Computed values

When Fe4Ti4Si7 [I4/mmm, no. 139] is calculated with DFT (r2SCAN), the volume is 12.9 Å³ per atom. When Sn2ZnBa [Cmcm, no. 63] is calculated with DFT (r2SCAN), the resistivity times mean free path along worst axis is 68.5 ×10⁻¹⁶ Ω m². We ran DFT (r2SCAN) on Mg2ScCr3S8 [R-3m] and found that its mean Bader charge (Mg) is 1.68 e, its mean Bader charge (Sc) is 1.89 e, its mean Bader charge (Cr) is 1.44 e and its mean Bader charge (S) is -1.20 e. We ran r²SCAN+U+rVV10 on Cu2AsF6 [C2/c, no. 15] and found that its states at the Fermi level per eV per atom of its element (Cu 3d) is 0.87, its states at the Fermi level per eV per atom of its element (As 4s) is 0.004, its states at the Fermi level per eV per atom of its element (As 4p) is 0.021 and its states at the Fermi level per eV per atom of its element (F 2p) is 0.048. When Ti4BaTe8 [R-3m, no. 166] is calculated with r²SCAN+rVV10, the nearest neighbours (Ti–Te) is 2.75 Å and the nearest neighbours (Ba–Te) is 3.39 Å. We ran DFT (r2SCAN) on W2NbTa8 [C2/m, no. 12] and found that its shear modulus is 70.3 GPa, its Young's modulus is 190 GPa, its Poisson ratio is 0.35, its density is 16.4 g/cm³, its hydrostatic bulk modulus is 216 GPa and its universal anisotropy index is 0.02. We ran r²SCAN+rVV10 on C16H14N3O4Re [P2_1, no. 4] and found that its mean Bader basin volume (N) is 13.0 Å³, its mean Bader basin volume (H) is 6.5 Å³, its mean Bader basin volume (Re) is 13.4 Å³, its mean Bader basin volume (C) is 10.5 Å³ and its mean Bader basin volume (O) is 18.0 Å³. When Pu3CuTl2O12 [C2/m, no. 12] is calculated with DFT (r2SCAN), the nearest neighbours (Pu–O) is 1.76 Å, the nearest neighbours (Cu–O) is 1.90 Å and the nearest neighbours (Tl–O) is 2.69 Å.